Within HSE with exact exchange tuned to Koopmans' condition for each design, an excess hole in strained corundum-type In2O3 (ε = −1.6%, −1%) is found to have an energy remaining after the hole is removed of 0.000 eV.